Computed values

* the gas-phase reaction Sn(nBu)Cl3 → SnCl3 + nBu: a collision-limit estimate on r2SCAN-D4//PBE0-D3(BJ) (remark: not checked against measurements) upper bound on log10(k∞/s⁻¹) at 200 °C -7.3, upper bound on log10(k∞/s⁻¹) at 300 °C -2.5, upper bound on log10(k∞/s⁻¹) at 400 °C 0.9
* the gas-phase reaction TaF2Cl3 → TaFCl3 + F: a collision-limit estimate on ωB97M(2)//PBE0-D3(BJ) (remark: not checked against measurements) upper bound on log10(k∞/s⁻¹) at 200 °C -41.1, upper bound on log10(k∞/s⁻¹) at 300 °C -30.8, upper bound on log10(k∞/s⁻¹) at 400 °C -23.5
* the gas-phase reaction ZnHF → ZnH + F: a collision-limit estimate on CCSD(T)//PBE0-D3(BJ) (remark: not checked against measurements) upper bound on log10(k∞/s⁻¹) at 200 °C -43.2, upper bound on log10(k∞/s⁻¹) at 300 °C -32.8, upper bound on log10(k∞/s⁻¹) at 400 °C -25.4
* gas-phase reaction NiCl2(NH3) → NiCl2 + NH3: a collision-limit estimate on CCSD(T)//PBE0-D3(BJ) (remark: not checked against measurements; the program warned about an electronic state) upper bound on log10(k∞/s⁻¹) at 200 °C 1.6, upper bound on log10(k∞/s⁻¹) at 300 °C 4.1, upper bound on log10(k∞/s⁻¹) at 400 °C 5.9